transition-state theory on HSE06-D3(BJ)//r2SCAN+rVV10 predicts that the etch step (*O)3Si(OH) + H2O(g) → (*O)2Si(OH)2 + *OH (H2O breaking the Si-O back bond, with a neighbouring group of the surface as the proton's relay) on amorphous SiO2 surface bearing 4.1 OH per square nanometer (reacting Si initially has O nearest neighbors at 1.59, 1.62, 1.64 and 1.65 Å and loses its bond to the one at 1.65 Å, 1.45 nm² cell) (remark: r2SCAN+rVV10 missed its lab check on barriers; a higher saddle may lie on the way; one patch of a glass that a learned potential made; one site of one small amorphous model; the surface is metastable, as it has a lower form) has a log10 of the elementary-step rate per free surface site in s⁻¹ from the gas at p = 1 Torr and T = 25 °C of -13.8, a log10 of the elementary-step rate per free surface site in s⁻¹ from the gas at p = 1 Torr and T = 250 °C of -7.4, a log10 of the elementary-step rate per free surface site in s⁻¹ from the gas at p = 1 Torr and T = 600 °C of -3.8, a log base 10 of the per-second reaction rate constant of the adsorbed species at 25 °C of -13.3, a log base 10 of the per-second reaction rate constant of the adsorbed species at 250 °C of -2.6 and a log base 10 of the per-second reaction rate constant of the adsorbed species at 600 °C of 3.0. transition-state theory on ωB97M-V//r2SCAN+rVV10 gives the etch step (*Ge)2(*GeH)SiF + HF(g) → (*Ge)2SiF2 + *GeH2 (HF breaking the Si-Ge dimer bond) on Si0.5Ge0.5(100)-2×1 capped with one H per dimer atom (reactant-state bonds at one Si centre: r(Si–F) = 1.61 Å, r(Si–Ge) = 2.38/2.39/2.45 Å, cell area = 1.22 nm²) (remark: r2SCAN+rVV10 missed its lab check on barriers; one random arrangement of the alloy) a log10 of the gas-surface reaction rate per open site in s⁻¹ at 1 Torr and 25 °C, gas phase as the initial state of -15.8, a log10 of the gas-surface reaction rate per open site in s⁻¹ at 1 Torr and 250 °C, gas phase as the initial state of -7.7, a log10 of the gas-surface reaction rate per open site in s⁻¹ at 1 Torr and 600 °C, gas phase as the initial state of -3.2, a log10 of the kinetic constant in s⁻¹ for the adsorbed molecule passing over the barrier at 25 °C of -10.9, a log10 of the kinetic constant in s⁻¹ for the adsorbed molecule passing over the barrier at 250 °C of -1.0 and a log10 of the kinetic constant in s⁻¹ for the adsorbed molecule passing over the barrier at 600 °C of 4.3. transition-state theory on ωB97M-V//r2SCAN+rVV10 with a CCSD(T) cluster correction gives the reaction Si3H8(g) + H* → SiH3* + Si2H6(g) (exchange with a surface group; the molecule's Si atom gives one of its own H atoms to the leaving group, and takes the surface's) at a surface Si atom on H-covered Si(110) (1.25 nm² cell) (remark: not checked against measurements) a common logarithm of the barrier-crossing frequency per free site, in s⁻¹, from the gas at 1 Torr and 400 °C of -10.2, a common logarithm of the barrier-crossing frequency per free site, in s⁻¹, from the gas at 1 Torr and 600 °C of -7.5, a common logarithm of the barrier-crossing frequency per free site, in s⁻¹, from the gas at 1 Torr and 800 °C of -5.8, a common logarithm of the barrier-crossing frequency per free site, in s⁻¹, from the gas at 1 Torr and 1000 °C of -4.6, a log10[k(400 °C)/s⁻¹], starting from the adsorbed state of -1.8 and a log10[k(600 °C)/s⁻¹], starting from the adsorbed state of 1.4.